First-principles data

Pb2SbAs3O12 (P312, no. 149) was studied in PBEsol (remark: doubtful: the cell and its end members may not have kept one structure), where its ΔH_mix relative to PbAs2O6 (P-31m) and PbSb2O6 (P-31m) equals 15.95 meV per atom.
Within PW91, PbSbAsO6 (P312, no. 149) (remark: doubtful: it includes the strain energy of another functional's geometry) is found to have a ΔH_mix relative to PbAs2O6 (P-31m) and PbSb2O6 (P-31m) of 13.71 meV per atom.